Formula & Space group & System & Method & Isotropic hyperfine parameter a for ¹¹B [MHz] & Axial part b of the boron-11 hyperfine tensor (where A∥ = a + 2b) [MHz] & e²qQ/h for ¹¹B [MHz] & Site spin magnetisation (Voronoi-cell integration) [electrons] \\
\hline
h-boron nitride & P6_3/mmc, No. 194 & C_{N}–C_{N} pair, at the measured lattice, charge +1, spin 1/2, about C2v symmetry, nucleus: B with 2 N at 1.42 to 1.43 Å and 1 C at 1.52 Å, 1.52 Å from the atom with the most spin, mean of 2 alike & PBEsol on HSE06 geometries & -5.77 & -0.59 & 3.86 & 0.009 \\